DFT results

HSE06@PBE run on Ge₂HfSiN₄O₂ (space group P1), -1% uniaxial strain along [010] finished: calculated E_g = 4.33 eV
PBEsol run on Fe7Co5Ni2 (space group P2/m), -1% biaxial strain in the (001) plane finished: magnetization M = 2.05 μB per atom
WC run on rhombohedral BaTiO3 (space group R3m), +1.6% biaxial strain in the (10-10) plane finished: strain-induced change in total energy = 4.746 meV atom⁻¹, mean in-plane stress (negative in compression) = 3.507 GPa
MACE-MPA-0 (machine-learned potential) run on Sb2Sn2O7 (space group Fd-3m) finished: polycrystalline longitudinal sound velocity = 6.130 km/s, isotropic aggregate V_S = 3.343 km/s, θ_D from the mean sound velocity = 465.1 K
MACE-MPA-0 (machine-learned potential) run on CoNiAl₂ (space group P2/m) finished: Hill-averaged shear modulus G_H = 58.51 GPa, Hill-averaged Young's modulus = 154.7 GPa, Voigt-Reuss-Hill Poisson ratio ν_VRH = 0.322, polycrystalline longitudinal sound velocity = 6.207 km/s, isotropic aggregate V_S = 3.178 km/s, θ_D from the mean sound velocity = 459.2 K
PBEsol run on Mo₄Al₂CO (space group P3̄m1) finished: formation enthalpy = -0.31 eV/atom
WC run on CaIrO3-type sodium nickel fluoride finished: magnetization M = 0.40 μB per atom [lab value: NaNiF3 (phase not stated): saturation moment per atom = 0.0118 μB (in a saturating field, 77 K, weak ferromagnetic moment of canted antiferromagnet)]
PBEsol run on TiPdSi₂ (space group Pmn2₁) finished: longest Si bond length in the first coordination shell = 3.229 Å
MACE-MPA-0 (machine-learned potential) run on In₂GaAlO₄ (space group P312) finished: incompressibility = 129 GPa
r2SCAN run on CsCl-type ZnLa (space group Pm-3m) finished: density of states N(E) averaged over approximately E_F ± 0.2 eV = 1.006 states/eV per atom, average Fermi velocity = 4.130 10⁵ m/s, Hill-averaged shear modulus G_H = 27.17 GPa, Hill-averaged Young's modulus = 68.84 GPa, elastic tensor component C11 = 71.93 GPa, elastic tensor component C12 = 37.77 GPa
HSE06@PBE run on ordered Ba₀.₂₅Ca₀.₇₅O (space group C2/m), -2.25% biaxial strain in the (010) plane finished: calculated smallest direct gap = 4.752 eV
LDA (VWN) run on face-centered cubic ruthenium metal finished: calculated E_g = 0.00 eV [lab value: Ru (hexagonal, P63/mmc): band gap = 0 eV (a metal, no gap)]